Calculated properties

[HSE06] wurtzite aluminum nitride, Co substituting for Al, charge -2, spin 1, about C1 symmetry, nucleus: Al with 4 N at 1.81 to 1.92 Å, 3.15 Å from the atom with the most spin: ²⁷Al nuclear quadrupole coupling constant (NQCC) = -7.19 MHz, η_Q = 0.20, Voronoi spin population of the atom = -0.002 electrons, s-orbital spin population in the atom's PAW sphere = 0.001 electrons